Computed values

r2SCAN run on CsNaTiO3 (space group Cmcm, orthorhombic), substitutional gallium impurity at the titanium site (Ga_Ti), site fraction 1/8 finished: net magnetic moment of the simulation cell (spin only) = 1 μB, maximum local spin moment = 0.743 μB
HISS run on Ti3IrRh2 (space group P4/mmm, tetragonal), substitutional vanadium impurity at the titanium site (next to 8 Rh and 4 Ti), site fraction 1/12 (remark: doubtful) finished: net magnetic moment of the simulation cell (spin only) = 4.119 μB
MS0 run on Na2AgCl3 (space group C2/m, monoclinic), substitutional zinc impurity at the silver site (Zn_Ag), site fraction 1/5 finished: net magnetic moment of the simulation cell (spin only) = 0.998 μB, maximum local spin moment = 0.419 μB
PBEsol run on IrRhNi2 (space group P4mm, tetragonal), substitutional aluminum impurity at the nickel site (Al_Ni) (next to 4 Ir and 8 Ni), site fraction 1/16 (remark: doubtful) finished: net magnetic moment of the simulation cell (spin only) = 1.241 μB